Calculated properties

Within r2SCAN, Cd3SeTe2 (space group P63mc) is found to have a theoretical density of 5.618 g/cm³, an average distance from each atom to its closest neighbor of 2.747 angstrom, a lattice parameter a of 4.537 angstrom, a cell length c of 22.26 angstrom and a mean distance between the cadmium site and the 4 closest atoms of 2.782 angstrom.
ordered In0.75Ga0.25P (space group P-43m) was studied in r2SCAN, where its theoretical density equals 4.597 g/cm³, its average distance from each atom to its closest neighbor equals 2.453 angstrom, its lattice parameter a equals 5.793 angstrom, its average distance d_avg from In to the 4 nearest atoms equals 2.548 angstrom and its average distance d_avg from Ga to the 4 nearest atoms equals 2.396 angstrom.
ordered Hf0.5Zr1.5O (space group C2/m) was studied in r2SCAN, where its theoretical density equals 8.519 g/cm³, its average distance from each atom to its closest neighbor equals 2.275 angstrom, its lattice parameter a equals 10.28 angstrom, its lattice constant b equals 6.402 angstrom, its cell length c equals 7.684 angstrom and its conventional-cell β equals 131.7 deg.
Within r2SCAN, ordered Mg0.5Zn3.5SO3 (space group P3m1) is found to have a theoretical density of 4.929 g/cm³, an average distance from each atom to its closest neighbor of 2.023 angstrom, a lattice parameter a of 6.774 angstrom, a cell length c of 5.443 angstrom, an average distance d_avg from O to the 4 nearest atoms of 1.995 angstrom and an average distance d_avg from S to the 4 nearest atoms of 2.306 angstrom.
SrCrGe (space group P4/nmm) was studied in PBEsol (remark: not the ground state), where its theoretical density equals 5.165 g/cm³, its average distance from each atom to its closest neighbor equals 2.754 angstrom, its lattice parameter a equals 4.328 angstrom, its cell length c equals 7.285 angstrom and its mean distance between the chromium site and the 4 closest atoms equals 2.522 angstrom.
Within r2SCAN, BaMgZn (space group P4/nmm) is found to have a theoretical density of 3.958 g/cm³, an average distance from each atom to its closest neighbor of 3.081 angstrom, a lattice parameter a of 4.609 angstrom, a cell length c of 8.964 angstrom and a mean distance between the zinc site and the 4 closest atoms of 2.882 angstrom.
Within rVV10, ordered Al0.25Ga0.75SeF (space group P3m1) is found to have a theoretical density of 3.963 g/cm³, an average distance from each atom to its closest neighbor of 2.001 angstrom, a lattice parameter a of 7.729 angstrom, a cell length c of 5.087 angstrom and a mean distance between the selenium site and the 3 closest atoms of 2.464 angstrom.
Within r2SCAN, HfTaNb2C2 (space group P3m1) is found to have a theoretical density of 10.86 g/cm³, an average distance from each atom to its closest neighbor of 2.210 angstrom, a lattice parameter a of 3.156 angstrom, a cell length c of 10.09 angstrom and a mean distance between the hafnium site and the 3 closest atoms of 2.273 angstrom.
CdBe4S2Se3 (space group Imm2) was studied in r2SCAN, where its theoretical density equals 4.155 g/cm³, its average distance from each atom to its closest neighbor equals 2.232 angstrom, its lattice parameter a equals 3.657 angstrom, its lattice constant b equals 3.657 angstrom, its cell length c equals 26.87 angstrom and its mean distance between the beryllium site and the 4 closest atoms equals 2.197 angstrom.
Within HSE06, MgHg2ZnTe4 (space group P-4m2) is found to have a theoretical density of 6.247 g/cm³, an average distance from each atom to its closest neighbor of 2.763 angstrom, a lattice parameter a of 4.550 angstrom, a cell length c of 12.86 angstrom and a mean distance between the magnesium site and the 4 closest atoms of 2.788 angstrom.
Within r2SCAN, Zr3Au2Ga (space group P4/mmm) is found to have a theoretical density of 10.67 g/cm³, an average distance from each atom to its closest neighbor of 2.954 angstrom, a lattice parameter a of 3.061 angstrom, a cell length c of 12.25 angstrom and a mean distance between the gallium site and the 12 closest atoms of 2.969 angstrom.
Lu2SSe2 (space group Immm) was studied in r2SCAN, where its theoretical density equals 6.892 g/cm³, its average distance from each atom to its closest neighbor equals 2.736 angstrom, its lattice parameter a equals 3.890 angstrom, its lattice constant b equals 5.567 angstrom, its cell length c equals 12.02 angstrom and its mean distance between the lutetium site and the 6 closest atoms equals 2.761 angstrom.
W3Ag (space group Cmmm) was studied in r2SCAN, where its theoretical density equals 16.86 g/cm³, its average distance from each atom to its closest neighbor equals 2.727 angstrom, its lattice parameter a equals 3.190 angstrom, its lattice constant b equals 4.427 angstrom, its cell length c equals 9.201 angstrom and its average first-shell bond length around the W site equals 2.898 angstrom.
AlAsO4 (space group I41/amd) was studied in r2SCAN, where its theoretical density equals 4.682 g/cm³, its average distance from each atom to its closest neighbor equals 1.716 angstrom, its lattice parameter a equals 6.156 angstrom, its cell length c equals 6.212 angstrom and its mean distance between the aluminum site and the 8 closest atoms equals 2.106 angstrom. As measured, AlAsO4 (trigonal, P3121) has a density of 3.359 g/cm³.
Within r2SCAN, ordered Rb0.5K0.5Sr0.5Ca0.5Sb (space group Pmm2) is found to have a theoretical density of 3.217 g/cm³, an average distance from each atom to its closest neighbor of 3.361 angstrom, an average distance d_avg from Ca to the 4 nearest atoms of 3.242 angstrom and an average distance d_avg from Sr to the 4 nearest atoms of 3.242 angstrom.
Zn2Sb (space group P63/mmc) was studied in PBEsol, where its theoretical density equals 7.136 g/cm³, its average distance from each atom to its closest neighbor equals 2.664 angstrom, its lattice parameter a equals 4.135 angstrom, its cell length c equals 7.938 angstrom and its mean distance between the zinc site and the 7 closest atoms equals 2.737 angstrom.